Simulation summary

r²SCAN with HSE06's shift predicts that a-Ge16Se16Te68 (remark: a learned potential made the glass; this method failed a lab check: Tauc gap, between like materials) has a calculated Tauc gap of 0.661 eV.
r²SCAN+rVV10 predicts that a-Ge22Se12Te66 (remark: a learned potential made the glass) has a density of 5.243 g/cm³, a Young's modulus of 17.9 GPa, a mean coordination of 2.51, a mean bond length of 2.649 Å and a formation energy of 0.0369 eV/atom.
r²SCAN with HSE06's shift gives a-B0.7P0.3O1.8 (remark: a learned potential made the glass) a calculated Tauc gap of 7.52 eV and a refractive index at 633 nm of 1.510.
r²SCAN with HSE06's shift gives a-Si0.86B0.14O1.93 (remark: a learned potential made the glass) a calculated Tauc gap of 8.40 eV and a refractive index at 633 nm of 1.460.
r²SCAN+rVV10 predicts that amorphous Al50Y26Si24 oxide (remark: a learned potential made the glass) has a density of 3.560 g/cm³, a Young's modulus of 113 GPa, a mean coordination of the cations of 4.88, a mean bond length of 1.944 Å and a formation energy of -3.33 eV/atom.
r²SCAN with HSE06's shift predicts that a-Zr0.67Hf0.17Ba0.16OxNy (N/(N+O) = 0.27) (remark: a learned potential made the glass) has a calculated Tauc gap of 3.43 eV and a refractive index at 633 nm of 2.289.
DFT-r2SCAN predicts that a-Hf0.43La0.25Ta0.25Si0.07O2 (remark: a learned potential made the glass) has a static dielectric constant of 20.7.
DFT-r2SCAN gives a-Zr0.5Ti0.35Ba0.15O1.85 (remark: a learned potential made the glass) a static dielectric constant of 21.0.
DFT-r2SCAN predicts that a-La0.47Si0.38Hf0.15OxNy (N/(N+O) = 0.09) (remark: a learned potential made the glass) has a static dielectric constant of 15.2.
DFT-r2SCAN gives amorphous Si45Al42Hf13 oxide (remark: a learned potential made the glass) a static dielectric constant of 6.80.
r²SCAN with HSE06's shift gives a-La0.52Si0.3Al0.11Ti0.07O1.685 (remark: a learned potential made the glass) a calculated Tauc gap of 4.88 eV and a refractive index at 633 nm of 1.886.
DFT-HSE06 predicts that amorphous As42Ge18Te40 (remark: a learned potential made the glass) has a calculated gap without tail states of 1.42 eV.
DFT-r2SCAN predicts that a-Si0.63Ca0.32Y0.05OxNy (N/(N+O) = 0.47) (remark: a learned potential made the glass) has a static dielectric constant of 10.4.
r²SCAN with HSE06's shift predicts that a-Ge29Si22Te49 (remark: a learned potential made the glass; this method failed a lab check: Tauc gap, between like materials) has a calculated Tauc gap of 0.706 eV.
r²SCAN+rVV10 predicts that amorphous Si94Y6 oxynitride with 48% N (remark: a learned potential made the glass) has a density of 2.902 g/cm³, a Young's modulus of 155 GPa, a mean coordination of the cations of 4.10, a mean bond length of 1.747 Å and a formation energy of -2.00 eV/atom.
DFT-r2SCAN predicts that a-Si0.51Al0.37P0.12O1.875 (remark: a learned potential made the glass) has a static dielectric constant of 4.86.